Computed values

monoclinic HfO2 [P21/c], C on O's site, on the O site with 3 Hf neighbours at a mean 2.08 Å, net spin 0 μB at charge +4 and 1 μB at charge +3, in a metastable form at charge +3 by r2SCAN meta-GGA (remark: it has rearranged away from the named sites; such energies were too low in their lab check) -> vertical emission energy for radiative capture of an electron by the defect in charge state +4 1.39 eV, vertical photoionisation energy for electron release from charge state +3 3.88 eV